Calculated properties

Bi4Au (space group Ccce, #68) (in the unit cell of AuSn4) was studied in r²SCAN, where its calculated electronic band gap equals 0.00 eV.
6H-silicon carbide (space group P6_3mc, #186) (relaxed from P63mc polymorph 2) was studied in GW (G₀W₀@PBE), where its calculated minimum vertical band gap equals 4.107 eV. Experimentally, SiC (3C, F-43m) has a smallest direct gap of 6.0 eV (298 K).
Within MACE-MPA-0 (machine-learned potential), TiMg2SiO6 (space group R3, #146) (+3% strain along [0001], no Poisson relaxation) (remark: without LO-TO splitting) is found to have a highest-frequency Γ mode without LO–TO splitting of 706 cm-1.
Within DFT-LDA, CuRuRhNiAl4 (space group Pmm2) (+0.75% shear strain between [100] and [010]) is found to have a calculated electronic band gap of 0.00 eV.
Sn7Si5 (space group P3m1) (+1.2% uniaxial strain along [11-20]) was studied in GGA-PBEsol, where its ΔE vs. the undeformed cell equals 0.713 meV/atom and its σ (uniaxial, tension positive) equals 0.667 GPa.
Li2Cd2NAs (space group R3m) (at 15 GPa) was studied in GGA-PBE, where its average DOS within approximately ±0.2 eV of the Fermi level equals 0.082 states/eV per atom.
Ir3Nb4P8 (space group P-4m2, #115) was studied in BLYP, where its average DOS within approximately ±0.4 eV of the Fermi level equals 0.442 states/eV per atom.
LuYLa2O6 (space group P3m1, #156) was studied in WC (remark: doubtful: it includes the strain energy of another functional's geometry), where its formation energy per atom equals -3.47 eV/atom.